{"compound": "the gas-phase dissociative electron attachment e⁻ + TiOBr → TiBr + O⁻", "method": "CCSD(T)//ωB97X-D3(BJ)", "remark": "not checked against measurements; some of this molecule's thresholds have a large triples correction", "thermochemical threshold at 0 K [eV]": 5.87}
{"compound": "4H-SiC", "space_group": "P63mc", "system": "Sn on C's site, 4H polytype, hexagonal (h) C site, neutral, averaged over directions", "method": "PBEsol (partly with r²SCAN force constants) + T-matrix and Boltzmann transport", "remark": "the same calculation in r2SCAN missed its lab check; rough, as it's largely extrapolated to long waves; from a small supercell, whose images affect the defect strongly", "phononic thermal conductivity at 300 K with 1 × 10²¹ defects per cubic centimetre [W/m-K]": 43.7}
{"compound": "Nb2Se (niobium selenide)", "space_group": "No. 12", "system": "crystal structure from r²SCAN, cell edges b, c, a in order of increasing length", "method": "LAK", "⟨vF⟩ [×10⁵ m/s]": 3.13}
{"compound": "the reaction Al(C2H5)2* + TiI4* → Al(C2H5)2I* + TiI3* on Al-terminated Al3Ti(110)", "method": "harmonic transition-state theory on r²SCAN+rVV10//rev-vdW-DF2", "remark": "the same calculation in rev-vdW-DF2 missed its lab check on barriers; may include the slab's own magnetism; the saddle is only one stage's, and another may be higher; DFT didn't follow the whole path", "log10 of the forward rate constant in s⁻¹ at 200 °C, per site at unit coverages": 9.9, "log10 of the forward rate constant in s⁻¹ at 300 °C, per site at unit coverages": 10.2, "log10 of the forward rate constant in s⁻¹ at 400 °C, per site at unit coverages": 10.5, "log10 of the reverse rate constant in s⁻¹ at 300 °C, per site at unit coverages": 11.0}
{"compound": "gaseous YCl2(SMe)⁻", "system": "doublet, anion of: dichloro(methanethiolato)yttrium", "method": "ωB97X-D3(BJ)", "q_Hirshfeld(Y) [e]": 0.17, "per-atom Cl Hirshfeld charge [e]": -0.39, "Hirshfeld charge on the methanethiolato ligand [e]": -0.38, "Hirshfeld ρs(Y)": 0.89, "Hirshfeld spin population on each Cl atom": 0.02, "Hirshfeld spin population on the methanethiolato ligand": 0.07}
{"compound": "alpha-Al2O3", "system": "interstitial H (H_i), charge +1, C1 symmetry, local vibrational mode: the 3rd highest of 3, a bend or wag of H across its bond to O", "method": "r²SCAN", "¹⁶O → ¹⁸O isotope shift of the harmonic frequency for an O atom 1.00 Å from the defect H atom [cm-1]": -5.1}
{"compound": "wurtzite AlN co-doped with Mg (8.33% of cation sites) and Zr (8.33% of cation sites)", "system": "fully relaxed, single Al40Mg4Zr4N48 SQS", "method": "r²SCAN+rVV10", "Bader charge of Al (average) [e]": 2.50, "Bader charge of Mg (average) [e]": 1.70, "Bader charge of Zr (average) [e]": 2.29, "Bader charge of N (average) [e]": -2.41}
{"compound": "otherwise hydrogen-covered silicon (110) surface", "system": "reaction Si2H6(g) → SiH3* + SiH3* (dissociative adsorption) at two bonded surface atoms (bare Ge and bare Ge), 1.25 nm² supercell", "method": "transition-state theory on HSE06-D3(BJ)//r²SCAN+rVV10 with a ωB97M-V cluster correction", "remark": "r2SCAN+rVV10 missed its lab check on barriers", "log10(rate/s⁻¹) per free site from the gas at 1 Torr, 400 °C": -1.8, "log10(rate/s⁻¹) per free site from the gas at 1 Torr, 600 °C": -1.0, "log10(rate/s⁻¹) per free site from the gas at 1 Torr, 800 °C": -0.5, "log10(rate/s⁻¹) per free site from the gas at 1 Torr, 1000 °C": -0.1, "log10 of the rate constant in s⁻¹ from the adsorbed state at 400 °C": 5.2, "log10 of the rate constant in s⁻¹ from the adsorbed state at 600 °C": 6.6}